At the r2SCAN meta-GGA level, a tin-vacancy complex in Ge shows a pair binding energy (energy released on pairing) for Sn_Ge⁰ + Vac_Ge²⁻ ⇌ (Sn_Ge–Vac_Ge)²⁻ of 0.89 eV.

According to r2SCAN+rVV10, a neutral tin vacancy defect in chalcopyrite CdSnAs2 (Sn-rich conditions) (remark: ends as As on Sn's site beside a vacancy of As) has a defect formation enthalpy ΔH_f of 1.96 eV.

At the r2SCAN+U level, a random alloy of Ni1.833Zn1.167V2O8 in Cmce shows an alloy mixing energy E_mix of 0.4 meV per atom, an enthalpic interaction parameter of 0.008 eV per shared site, a volumetric mass density of 4.88 g/cm3 and a departure of the cell volume from Vegard's law (positive if larger) of 0.0 %.

According to r2SCAN with HSE06 band edges, an antimony substitutional on germanium in BaCu6Ge2S8 in Pbcm (4c position, (x, y, z) = (0.01, 0.25, 0), growth chemical potentials minimizing the defect's E_form) has a formation energy with the Fermi level at midgap of 1.13 eV.

At the r2SCAN meta-GGA level, the (100) surface of SnB4O7 in Pmn21 (ending in SnO over B, from the bulk band edges) shows an E_vac − E_CBM of 1.19 eV.

According to r2SCAN+rVV10 with HSE06 band edges, radium on the strontium site in Ra2SrSe3 in P-3m1 (in the growth environment that most promotes this defect) has a formation energy at the VBM for charge state +2 of 0.89 eV and a formation energy at the VBM for charge state 0 of 0.04 eV.

According to r2SCAN meta-GGA, the (110) facet of Gd2US5 in Pnma (top layer S, then 2 S) has a γ_surf of 0.69 J m-2.

At the HSE06 hybrid DFT level, the (111) facet of Fe2TiSi in Fm-3m (top layer Ti, then Fe, from the bulk band edges) shows a valence band maximum below the vacuum level of 3.40 eV.

According to r2SCAN meta-GGA, a dilute Y solute on V's site in V3B2 in P4/mbm has a dissolution enthalpy under solute-saturated conditions of 4.58 eV and a solute relaxation volume of 12.0 Å³ per solute atom.

At the HSE06 hybrid DFT level, Sb2OSeS in C2/m shows a calculated band gap energy E_g of the free-standing monolayer of 2.47 eV.

According to HSE06 hybrid DFT, a chlorine substitutional on sulfur in SrS3 in Aea2 (site multiplicity 8, Wyckoff letter b, coordinates 0.14, 0.17, 0.64) (remark: further charges may be stable) has a charge-state transition level (-/0) referenced to the VBM of 0.09 eV and a charge-state transition level (-/0) under the CBM of 1.93 eV.

At the r2SCAN meta-GGA level, the (100) facet of MgAl7 in Fm-3m (top layer MgAl3, then 4 Al and, on the other side, top layer 4 Al, then MgAl3) shows an averaged surface energy E_surf of 1.04 J m-2 and an azimuthally averaged mean surface stress (tensile > 0) of 1.5 N/m.

At the r2SCAN+rVV10 level, a random solid solution of MgxZn1−xTe (x = 0.886) in P63mc shows a mean nearest-neighbour Mg–Te distance of 2.79 Å and a mean nearest-neighbour Zn–Te distance of 2.66 Å.

According to r2SCAN meta-GGA, YFeGe2 in P21/m has a formation energy of -0.47 eV atom⁻¹.

According to HSE06 hybrid DFT, Si on N's site next to interstitial O in β-Si3N4 in P63/m (remark: Si_N–O_i can rearrange into a lower defect; the host may rearrange around O_i(-2)) has a pair binding energy (energy released on pairing) for Fermi energy at mid-gap of 3.25 eV and a pair binding energy (energy released on pairing) for Fermi energy at the conduction band edge of -0.01 eV.

At the HSE06 hybrid DFT level, a magnesium substitutional on aluminum complexed with a magnesium substitutional on aluminum in rhombohedral perovskite LaAlO3 (remark: the host may rearrange around Mg_Al–Mg_Al(0)) shows a total magnetic moment in charge state 0 of 0 μB.

At the r2SCAN+rVV10 level, the (11-20) facet of La3ZrSb5 in P63/mcm (top layer Sb, then 2 La) shows a work function Φ of 3.51 eV.

According to HSE06 hybrid DFT, a fluorine substitutional on oxygen complexed with a fluorine substitutional on oxygen in alpha-quartz SiO2 in P3221 (remark: shallow levels aren't counted) has a highest charge state in which the defect is stable of 2 e and a minimum stable defect charge q of -2 e.

According to r2SCAN meta-GGA, the (021) facet of BaVN2 in Cmce (top layer Ba, then N) has a calculated band gap at the surface of 0.00 eV.

According to r2SCAN meta-GGA, a neutral Te vacancy in Zr3Te in P42/n (Te-rich) has an unrelaxed defect formation energy of 4.48 eV and a Δμ_tot of 0.0 μB.

At the r2SCAN+rVV10 level, the (100) facet of NaCl-type HoPo (top layer HoPo, then HoPo) shows a γ_surf of 0.26 J m-2.

At the HSE06 hybrid DFT level, Tm on Cd's site in MgCdZn2Se4 in I-42m (remark: 4f levels left out) shows a charge-state transition level (0/+) referenced to the VBM of 2.40 eV and a charge-state transition level (0/+) under the CBM of 0.03 eV.

According to r2SCAN meta-GGA, the (110) facet of SrGa2B2O7 in Cmcm (top layer O, then GaO2, from the bulk band edges) has a valence band maximum below the vacuum level of 7.05 eV.

According to r2SCAN+rVV10 with HSE06 band edges, the barium self-interstitial in BaMg2Bi2 in P-3m1 (remark: further charges may be stable) has a charge-state transition level (+/2+) referenced to the VBM of 1.10 eV, a charge-state transition level (+/2+) under the CBM of 0.02 eV, a charge-state transition level (0/+) referenced to the VBM of 1.12 eV and a charge-state transition level (0/+) under the CBM of 0.00 eV.